DFT results

When ordered Mg0.25Cd0.75S0.5Se0.5 [R3m] (-1% (0001) biaxial strain) is calculated with PET-OMat-S (machine-learned potential), the ΔE vs. the undeformed cell is 1.616 meV atom⁻¹ and the mean biaxial stress (tension positive) is -1.214 GPa.
We ran WC on BeTe [F-43m] ([110] axis strained by -2.25%, remaining dimensions unchanged) and found that its computed energy band gap is 2.79 eV. In experiments on unstrained BeTe (zinc blende, F-43m), the band gap is 2.8 eV (300 K, indirect, optical reflection).
We ran DFT-HSE06 on Mo2Si [I4/mcm] (sheared by +5.4% between the [100] and [001] axes) and found that its computed energy band gap is 0.00 eV.
When MgLa2SiO6 [R-3] is calculated with SevenNet-l3i5 (machine-learned potential), the second-order elastic constant C11 is 199.3 GPa, the second-order elastic constant C12 is 192.1 GPa, the second-order elastic constant C13 is 95.75 GPa, the second-order elastic constant C33 is 309.4 GPa and the second-order elastic constant C44 is 49.07 GPa.